MoAs2Te2 (#156) / r²SCAN+rVV10 / ρ_calc: 6.43 g/cm^3 / formation energy ΔEcp relative to the most competing phases: 13 meV atom⁻¹ / cohesive energy: 3.58 eV atom⁻¹
AgTaTeO6 (#74) / r2SCAN / ρ_calc: 6.27 g/cm^3 / formation energy ΔEcp relative to the most competing phases: 2 meV atom⁻¹ / cohesive energy: 5.02 eV atom⁻¹
Cd2BiSb (P212121) / r²SCAN+rVV10 / ρ_calc: 7.68 g/cm^3 / cohesive energy: 2.02 eV atom⁻¹ / density of states at the Fermi level: 0.012 per eV per atom
TlSb2O6 (#162) / LDA / ρ_calc: 7.37 g/cm^3 / formation energy ΔEcp relative to the most competing phases: 24 meV atom⁻¹ / density of states at the Fermi level: 0.26 per eV per atom
Y2AlTeSeBr3Cl2 (Pcc2) / r2SCAN / ρ_calc: 3.51 g/cm^3 / formation energy ΔEcp relative to the most competing phases: 39 meV atom⁻¹ / cohesive energy: 4.21 eV atom⁻¹
Pd4Ag3Cd (#139) / PBEsol / ρ_calc: 11.35 g/cm^3 / formation energy ΔEcp relative to the most competing phases: 18 meV atom⁻¹ / density of states at the Fermi level: 0.42 per eV per atom
Ba4Sr4PbFe4Hf2O16Br6 (#10) / r²SCAN+U / ρ_calc: 5.87 g/cm^3 / formation energy ΔEcp relative to the most competing phases: 43 meV atom⁻¹
Ba3Ti3O8 (#2) / r²SCAN+U / ρ_calc: 5.72 g/cm^3 / formation energy ΔEcp relative to the most competing phases: 23 meV atom⁻¹
YbOs3PtSb12 (#148) / r2SCAN / ρ_calc: 9.67 g/cm^3 / formation energy ΔEcp relative to the most competing phases: -5 meV atom⁻¹ / cohesive energy: 3.97 eV atom⁻¹
SiB4O8 (#9) / r2SCAN / ρ_calc: 2.82 g/cm^3 / cohesive energy: 6.60 eV atom⁻¹
VPd3 (#194) / r2SCAN / ρ_calc: 10.58 g/cm^3 / formation energy ΔEcp relative to the most competing phases: -14 meV atom⁻¹ / cohesive energy: 4.53 eV atom⁻¹ / density of states at the Fermi level: 0.72 per eV per atom
Ti5Ag2C3 (#166) / PBEsol / ρ_calc: 6.27 g/cm^3 / formation energy ΔEcp relative to the most competing phases: 33 meV atom⁻¹ / density of states at the Fermi level: 0.75 per eV per atom